Calculated properties

When tetragonal MgTl2F4 (I4/mmm) is calculated with r2SCAN+rVV10, the formation energy is -2.76 eV/atom.